Cu3AsO4 (I-42m) by HSE06 with spin-orbit coupling -> difference between the direct and fundamental band gaps (HSE06+SOC) 0.09 eV, decrease in the HSE06 bandgap on including SOC 0.04 eV
Li3Pd4Bi (Pmma) by r2SCAN meta-GGA -> bulk modulus 89 GPa
tetragonal Zn2SiTe4 (I-42m) by a fit to the RPA's screening (on r2SCAN's bands) -> inverse screening radius 1.17 Å⁻¹
Ti3C2N (P-3m1), (10-12) surface by r2SCAN meta-GGA -> E_surf 1.63 J/m^2
(210)-oriented half-Heusler YNiBi surface (F-43m), non-spin-polarized by r2SCAN+rVV10 -> E_surf 1.49 J/m^2
(01-15)-oriented rhombohedral Ho2Fe3Al surface (R-3m) by r2SCAN meta-GGA -> work function φ 3.41 eV
hexagonal LiBaSb (P63/mmc) by derived from r2SCAN and from the RPA on the volume (on r2SCAN's orbitals) -> decrease in size with the random phase approximation 3.1 %
rhombohedral LaThN2 (R-3m) by r2SCAN meta-GGA -> ΔH_f -1.70 eV/atom